formula; symmetry; theory; result
Pt1 Rh1 Ru1; #44; DFT-r2SCAN; "Drude plasma frequency 6.82 eV; root-mean-square Fermi velocity 4.81 ×10⁵ m/s; ρλ 5.50 ×10⁻¹⁶ Ω m²; min. plasma freq. 6.40 eV; ωp,max 7.44 eV; best-axis ρλ 4.66 ×10⁻¹⁶ Ω m²"
Ag2Ga2TeS3; C2; DFT-r2SCAN; "density of states effective mass for electrons 0.16 mₑ; electron effective density of states (Nc) at 300 K 1.6e+18 cm⁻³; ΔE to next CB 1.46 eV; effective hole mass 0.76 mₑ; mdh* 0.93 mₑ; 300 K effective density of valence-band states NV 2.3e+19 cm⁻³"
Co2 Pd1 Zr1; #123; DFT-r2SCAN; "magnetic polarization J 0.37 T; spin polarization at the Fermi level -87 %"
HfTiRu; Amm2; DFT-r2SCAN; "5d orbital population per Hf atom (occupied states) 3.1; occupied Hf 5d band centre relative to EF -2.23 eV; 3d orbital population per Ti atom (occupied states) 2.8; occupied Ti 3d band centre relative to EF -1.79 eV; 4d orbital population per Ru atom (occupied states) 7.4; occupied Ru 4d band centre relative to EF -2.74 eV"